First-principles data

formula & space group & system & functional & remark & energy of substitution [eV] \\
\hline
Ga$_2$SiS & No. 122 & Zn$_{\mathrm{Ga}}$ center, site fraction 1/20 & vdW-DF2 & doubtful: it includes the strain energy of another functional's geometry & 0.56 \\
Ca2La2Ru & P2/m & Ni substituting for Ru, 1 in 6 & DFT-r2SCAN & - & 0.23 \\
Ni6CuAl5 & C2/m & Rh substituting for Ni (next to 7 Al, 1 Cu and 6 Ni), 1 in 12 & DFT-PBEsol & - & -0.55 \\
TaPd & No. 129 & Cd$_{\mathrm{Pd}}$ center, site fraction 1/16 & SevenNet-l3i5 (machine-learned potential) & - & 1.49 \\
MgBiO$_3$ & No. 146 & Lu$_{\mathrm{Mg}}$ center (site 2 of 2), site fraction 1/8 & SCAN & doubtful: it includes the strain energy of another functional's geometry & -2.44 \\
Sr$_3$CaAg$_4$ & No. 123 & Cd$_{\mathrm{Ag}}$ center, site fraction 1/16 & PET-OMat-S (machine-learned potential) & - & 0.05 \\
TiO$_2$-II & - & Ca$_{\mathrm{Ti}}$ center, site fraction 1/8 & DFT-PBEsol & - & 5.52 \\
Mg2ZrTiN4 & P2/m & Ta substituting for Zr, 1 in 4 & DFT-HSE06 & doubtful: it includes the strain energy of another functional's geometry & 0.82 \\
CaAl2Si2 & P63/mmc & Pb substituting for Si, 1 in 12 & SOGGA & doubtful: it includes the strain energy of another functional's geometry & 0.85 \\
HfGe & No. 225 & As$_{\mathrm{Ge}}$ center, site fraction 1/16 & MACE-MPA-0 (machine-learned potential) & - & -0.87 \\
SrPtGa & No. 194 & Cd$_{\mathrm{Ga}}$ center, site fraction 1/8 & r2SCAN-L & doubtful: it includes the strain energy of another functional's geometry & 0.62 \\
Ti$_4$Rh$_3$Co & No. 123 & vanadium replacing titanium (13-fold site), site fraction 1/16 & MACE-MPA-0 (machine-learned potential) & - & 0.93 \\
Au$_4$Ag & No. 12 & In$_{\mathrm{Au}}$ center, site fraction 1/24 & PET-MAD-S 1.6 (machine-learned potential) & - & -0.41 \\
Ta$_2$Co & No. 140 & Hf$_{\mathrm{Ta}}$ center, site fraction 1/16 & MACE-MPA-0 (machine-learned potential) & - & 0.09 \\
BeZnGe2As4 & I-42m & Te substituting for As, 1 in 16 & DFT-PBEsol & doubtful & 0.39 \\
Y$_4$PtAl$_3$ & No. 25 & Cu$_{\mathrm{Pt}}$ center, site fraction 1/4 & DFT-HSE06 & - & 2.39 \\
MgZn3Se4 & P-43m & P substituting for Se, 1 in 16 & optB88-vdW & doubtful: it includes the strain energy of another functional's geometry & 2.23 \\
Sr$_3$Hf$_2$O$_7$ & No. 68 & S$_{\mathrm{O}}$ center (site 2 of 3), site fraction 1/14 & vdW-DF-cx & doubtful: it includes the strain energy of another functional's geometry & 2.38 \\
Fe13Ga3 & Amm2 & Ge substituting for Ga (next to 12 Fe and 2 Ga), 1 in 6 & DFT-r2SCAN & - & 0.20 \\
W$_3$CrB$_4$ & No. 1 & Ga$_{\mathrm{B}}$ center (site 4 of 4), site fraction 1/16 & rev-vdW-DF2 & doubtful: it includes the strain energy of another functional's geometry & 2.48 \\
SrZrGeO$_5$ & No. 15 & Bi$_{\mathrm{Zr}}$ center, site fraction 1/4 & DFT (LDA) & doubtful: it includes the strain energy of another functional's geometry & 8.22 \\
Bi2Pt2O7 & Fd-3m & Al substituting for Pt, 1 in 8 & DFT-PBEsol & - & -5.78 \\
CoB$_2$SnO$_6$ & No. 148 & Sb$_{\mathrm{Sn}}$ center, site fraction 1/4 & r2SCAN+rVV10 & - & 2.45 \\
CaRh$_3$Sn$_2$ & No. 183 & Ta$_{\mathrm{Ca}}$ center, site fraction 1/6 & r2SCAN+rVV10+SOC & - & 2.03 \\
T′-phase La$_2$CuO$_4$ & - & Co$_{\mathrm{Cu}}$ center, site fraction 1/5 & vdW-DF-C09 & doubtful: it includes the strain energy of another functional's geometry & -0.39 \\
moncheite (PtTe$_2$) & - & Ag$_{\mathrm{Pt}}$ center, site fraction 1/9 & SevenNet-l3i5 (machine-learned potential) & - & 1.28 \\
Pd$_2$InS$_3$ & No. 164 & P$_{\mathrm{S}}$ center, site fraction 1/18 & r2SCAN+SOC & doubtful: it includes the strain energy of another functional's geometry & 0.31 \\
Ga4NP2Sb & Pmm2 & Te substituting for Sb, 1 in 4 & DFT (LDA) & doubtful: it includes the strain energy of another functional's geometry & -0.33 \\
A15 Cr & - & Y$_{\mathrm{Cr}}$ center (12-fold site), site fraction 1/32 & DFT-HSE06 & doubtful: it includes the strain energy of another functional's geometry & 5.16 \\
NiAs-type TiSe & - & Sb$_{\mathrm{Ti}}$ center, site fraction 1/18 & OFR2 & doubtful: it includes the strain energy of another functional's geometry & 4.08 \\
alpha-Li$_2$O & - & Ge$_{\mathrm{O}}$ center, site fraction 1/16 & SevenNet-l3i5 (machine-learned potential) & - & 9.01 \\
RbCo$_2$Se$_2$ & No. 139 & S$_{\mathrm{Se}}$ center, site fraction 1/10 & DFT-r2SCAN & doubtful: it relaxed to a cell whose proportions differ from the given one's by over 8% & -0.40 \\